Calculations on an O atom (bonded to 2 In and 2 Zn; 3.21 Å from the defect) at interstitial H (charge +1; as a hydroxyl; nearest metals Zn at 2.3 Å, Zn at 2.4 Å, Ga at 2.5 Å, In at 2.9 Å and In at 2.9 Å) in amorphous In-Ga-Zn oxide (In:Ga:Zn = 2:1:3) with HSE06 on r²SCAN geometries (remark: such values missed their lab check; a learned potential made the glass) yield a quadrupole coupling C_Q of ¹⁷O of -1.44 MHz. Calculations on the gas-phase dissociation Zn(CH2SiMe3)Cl → ZnCl + CH2SiMe3 with PBE0-D3(BJ)//ωB97X-D3(BJ) (remark: not checked against measurements) yield a bond dissociation energy at 0 K of 3.14 eV. With rev-vdW-DF2, we obtain for F adatom on Ir(211) already carrying 16.4 Si atoms/nm² (cell cross-section 1.09 nm^2) (remark: the surface itself rearranges; the layer is metastable) a shortest bond from adsorbate F to surface Si of 1.62 Å. With rev-vdW-DF2//r²SCAN+rVV10, we obtain for AlMe2(OiPr) adsorbed on bare amorphous InGaZnO4 (undissociated, 0.86 molecules/nm²) (remark: not checked against measurements; one small patch, and a learned potential made the glass; counts from the monomer, though the vapour can be largely dimers) an adsorption energy (negative if bound) of -2.93 eV. Calculations on a Ga atom (bonded to 4 O at 1.80 to 1.98 Å) in a-InGaZnO (In:Ga:Zn = 2:2:1) (defect-free, melt-quenched sample 3) with DFT (r2SCAN) (remark: such values missed their lab check; a learned potential made the glass) yield a quadrupole coupling C_Q of ⁷¹Ga of 28.0 MHz and a field-gradient asymmetry η of 0.21. With HISS, we obtain for an N vacancy close to the Si₃N₄/GaN interface for the two polar orientations of GaN (GaN side of interface 2, the N-face (000-1) of GaN facing Si₃N₄, 6.0 Å in, 4 Ga neighbours) (remark: one site in one model; the same calculation in HSE06 missed its lab check) an effective correlation energy U (charge +2) of -0.03 eV, an effective correlation energy U (charge +1) of 2.78 eV and an effective correlation energy U (charge 0) of 0.08 eV. With CCSD(T)//PBE0-D3(BJ), we obtain for the gas-phase reaction Fe(CO)4(CNMe) → Fe(CO)4 + CNMe (CNMe: methyl isocyanide) (remark: a ground state's spin is unsure; a large T1 diagnostic) a bond dissociation enthalpy at 298 K of 212.7 kJ/mol. Calculations on the Al–vacancy complex (Al_Ga–Va_Ga) in GaN (charge 0, spin 3/2, about Cs symmetry, nucleus: Ga with 4 N at 1.92 to 1.96 Å, 1.92 Å from the atom with the most spin, mean of 2 alike, the higher in isotropic coupling's size of 2 such) with PBEsol on HSE06 geometries (remark: the isotropic part lacks core polarization) yield an isotropic ⁶⁹Ga hyperfine coupling a of -27.1 MHz and an axial ⁶⁹Ga hyperfine coupling b (A∥ = a + 2b) of -0.70 MHz. Calculations on NH₂(ads) on Ru(0001) precovered with cyclopentadienyl (Cp) groups at 1.3 per nm² (cell cross-section 1.59 nm^2) with rev-vdW-DF2 yield a net Bader charge on the adsorbate of -0.36 e, a work function change on adsorption of -0.20 eV and a highest harmonic wavenumber of the adsorbate of 3403 cm-1. With scalar-relativistic Hartree-Fock, we obtain for an isolated pair of neutral Sb and Au atoms (lowest electronic state found, head-on collision, by centre-of-mass energy) (remark: not checked against measurements) a distance of closest approach (at 1000 eV) of 0.769 Å and a distance of closest approach (at 3000 eV) of 0.565 Å. Calculations on a C atom (in C5MoO5; bonded to O and Mo, and to 2 Ru of the surface; one of 2 alike) of reacted Mo(CO)6 (split into C5MoO5 (on Al and Ru) and CO (on Al and Ru)) on pristine RuAl(110) (coverage = 1.00/nm2) with PBEsol ΔSCF on r²SCAN+rVV10 geometries (remark: not checked against measurements; other products may be lower) yield a core-level C 1s binding-energy shift (relative to C bonded to O and Mo in gaseous hexacarbonylmolybdenum, after adding the adsorbate-free surface's work function) of -3.18 eV. With hybrid DFT (HSE06), we obtain for Mg interstitial migration in zinc blende Si₀.₅Ge₀.₅ (an ordered alloy, path: the lowest for long-range travel, charge +2) (remark: not checked against measurements) a migration barrier of 0.93 eV, a migration volume (positive if pressure raises the barrier) of 5.0 Å³, a slope of the migration barrier with tensile biaxial strain in the (001) plane of -35 meV/%, a slope of the migration barrier with tensile strain under uniaxial stress along [110] (minimum over orientations) of -38 meV/% and a slope of the migration barrier with tensile strain under uniaxial stress along [110] (maximum over orientations) of 5 meV/%. Calculations on the gas-phase dissociative electron attachment e⁻ + Ti(MeCp)Br3 → Ti(MeCp)Br2 + Br⁻ with PBE0-D3(BJ)//ωB97X-D3(BJ) (remark: not checked against measurements) yield a thermochemical threshold energy at 0 K of -0.30 eV. With LAK on r²SCAN geometries, we obtain for an O atom (bonded to 1 Ga and 2 Zn; 3.24 Å from the defect) at an O vacancy holding two H (charge 0; as two H on metals; the missing O was bonded to 1 Ga and 3 Zn; nearest metals Zn at 1.7 Å, Zn at 1.9 Å, Zn at 1.9 Å, Ga at 2.4 Å and In at 3.5 Å) in a-InGaZnO (In:Ga:Zn = 1:2:1) (remark: such values missed their lab check; a learned potential made the glass; includes a lasting rearrangement of the glass) a quadrupole coupling C_Q of ¹⁷O of 2.88 MHz. With r²SCAN+rVV10//rev-vdW-DF2, we obtain for the reaction MoOF4(g) + 2/9 (CH3)3CNH2(g) → Mo(s) + 7/9 CF2O(g) + 1/9 CO2(g) + 1/9 N2(g) + 22/9 HF(g) (remark: this method missed its lab check, putting depositions too far uphill) an electronic reaction energy of 3.41 eV, a reaction free energy with each gas at 1 bar (200 °C) of 1.87 eV, a reaction free energy with each gas at 1 bar (300 °C) of 1.57 eV and a reaction free energy with each gas at 1 bar (400 °C) of 1.27 eV. With HSE06 on r²SCAN geometries, we obtain for an O atom (bonded to 1 In and 3 Zn at 1.98 to 2.27 Å) in amorphous In-Zn-O with In:Zn = 1:3 (defect-free, melt-quenched sample 4) (remark: such values missed their lab check; a learned potential made the glass) a quadrupole coupling C_Q of ¹⁷O of 2.09 MHz.